* F atom loss from gaseous ReOF₂ to form ReOF: CCSD(T)//ωB97X-D3(BJ) (remark: not checked against measurements; some of this molecule's thresholds have a large triples correction) bond dissociation energy at 0 K 5.41 eV
* CH₃C(CH₂)OH on the (10-15) surface of ruthenium: rev-vdW-DF2 shortest bond from adsorbate C to surface Ru 2.16 Å, shortest bond from adsorbate O to surface Ru 2.24 Å, longest C-C bond length within the adsorbate 1.50 Å, C-O bond length within the adsorbate 1.45 Å
* Si₂H₆* → SiH₃SiH₂* + H* on Mo(110) precovered with 8.0 O/nm², A = 1.12 nm²: RPBE//rev-vdW-DF2 (remark: not checked against measurements; the layer rearranges into a higher form than its reference, and a lower one may exist; an adsorbate has partly split; an adsorbed state may be short-lived; it may split as it lands) reaction energy (each species adsorbed separately) -0.27 eV
* beta-silicon nitride, Cd_{Si} defect, total magnetic moment 1 μB for q = -1 and 0 μB for q = -2: r2SCAN (remark: this method missed its lab check) transition level above valence band (-1/-2) 0.95 eV, transition level below conduction band (-1/-2) 4.04 eV
* bare C54-TiSi2(001), etch step HCl(g) → Cl (on 1 Ti) + H (on 1 Si and 1 Ti) (HCl breaking its H-Cl bond), cell area 1.57 nm²: rev-vdW-DF2//r2SCAN+rVV10 (remark: not checked against measurements; the surface is metastable, as it has a lower form) activation barrier (from the adsorbed state) 0.01 eV, transition-state energy (relative to the separated reactants) -0.50 eV, reverse barrier 1.42 eV
* a-InGaZnO (In:Ga:Zn = 3:1:2), O atom (bonded to 2 In and 2 Zn; 3.44 Å from the defect) at interstitial H (charge -1; as a hydroxyl; nearest metals Zn at 2.3 Å, Ga at 2.4 Å, Zn at 2.7 Å, In at 2.8 Å and Ga at 2.8 Å): r2SCAN (remark: not checked against measurements; a learned potential made the glass; it may ionize in a larger cell; metals trap two of the electrons, and in HSE06 such forms are almost never as stable as charge +1; includes a lasting rearrangement of the glass; without the cell's charged background, about 0.2 eV higher per unit of positive charge; with the core hole its sign may differ) initial-state O 1s binding-energy shift (relative to its element's mean in the defect-free film) 0.06 eV, initial-state O 1s binding-energy shift (relative to the same atom without the defect) 0.18 eV
* methylated amorphous SiO2 (a model of SiOCH), with 2.8 Si-CH3 and 1.4 OH per nm², carrying the product of Ru(chd)(CO)3 → Ru(chd)(CO)2* + CO, reaction Ru(chd)(CO)2* + H2 → Ru(chd)(CO)2(H2) (which leaves the surface), 1.45 nm² surface unit cell, gas-phase pressure of 10 Pa: transition-state theory on HSE06-D3(BJ)//r2SCAN+rVV10 (remark: not checked against measurements; one patch of a glass that a learned potential made; the slab may have a lower form) log10 of the net rate per site in s⁻¹, ignoring competing reactions (150 °C) 1.2, log10 of the net rate per site in s⁻¹, ignoring competing reactions (250 °C) 1.8, log10 of the net rate per site in s⁻¹, ignoring competing reactions (350 °C) 2.3, log10 of the net rate per site in s⁻¹, ignoring competing reactions (450 °C) 2.7
* bixbyite indium oxide (Ia-3, cubic), Ni_{In} defect, In site in a shell of 6 O, mean radius 2.18 Å, charge states 0 and -1 with net moments of 1 μB and 2 μB respectively: HISS (remark: this method missed its lab check) transition level above valence band (0/-1) 1.52 eV, transition level below conduction band (0/-1) 2.02 eV